Simulation summary

Compound	Method	Interface energy [J/m²]
Pt on Ga2AsSb(001)	r²SCAN	-1.03
Ca/GaSb(110)	r²SCAN	-2.70
Be/CdS(10-10)	r²SCAN	0.519
TiN/SiGe(001)	r²SCAN	1.70
Ru on InGaP2(110)	r²SCAN	0.864
NiSi/GaAs(110)	r²SCAN	1.26
ErAs/AlAs(110)	r²SCAN	0.580
MoSi2 on Ge(110)	r²SCAN	1.63
Sr<sub>5</sub>Si<sub>3</sub>/Ge(001)	r²SCAN	-0.417
YGe/SiGe(110)	r²SCAN	0.744
TaSi<sub>2</sub>/InGaAs<sub>2</sub>(110)	r²SCAN	1.65
Ti/CdTe(110)	r²SCAN	-0.147